When RuO4 adsorbed on a full inhibitor layer of butyl(dimethylamino)dimethylsilane (bound by SiMe2(nBu)(NMe2) + H* → SiC6H15* + C2H7N; 2.1 per nm²) on amorphous SiO2 with 4.1×10¹⁴ OH/cm² (1.45 nm² surface unit cell, gas-phase pressure of 10 Pa) is calculated with transition-state theory on rev-vdW-DF2//r2SCAN+rVV10 (remark: not checked against measurements; one patch of a glass that a learned potential made; the slab has a lower form; with estimated vibrations), the log10 of the equilibrium fractional coverage by the intact molecule, ignoring reactions (250 °C) is -7.5. We ran harmonic transition-state theory on optB88-vdW//rev-vdW-DF2 on the TiSi2(131) surface step CH2CH(ad) → CH2C(ad) + H(ad) (Strukturbericht C54, Si/Ti-terminated, cell edges a < b < c) (remark: the same calculation in rev-vdW-DF2 missed its lab check on barriers) and found that its log10 of the forward rate constant in s⁻¹ (200 °C) is 6.0, its log10 of the forward rate constant in s⁻¹ (300 °C) is 7.3, its log10 of the forward rate constant in s⁻¹ (400 °C) is 8.2 and its log10 of the backward rate constant in s⁻¹ (300 °C, per site at unit coverages) is 8.5. We ran ωB97M-V//ωB97X-D3(BJ) on the gas-phase dissociation Ti(NH2)(NMe2) → Ti(NMe2) + NH2 (remark: not checked against measurements; a structure keeps a stray imaginary mode; a ground state's spin is unsure) and found that its bond dissociation energy at 0 K is 4.05 eV. When a surface Al atom (bonded to 3 O and H; 0.4 Å above the adsorbate-free surface's top heavy atom) beside intact adsorbed SiH2I2 on pristine (0001) facet of α-phase Al2O3 (adsorbate coverage of 0.73 per nm²) is calculated with HSE06 ΔSCF on r2SCAN+rVV10 geometries (remark: its lab check passed, but had no case like this; at best metastable, as a reacted form is lower), the core-level Al 2p3/2 binding-energy shift (relative to the substrate's own line) is 0.56 eV.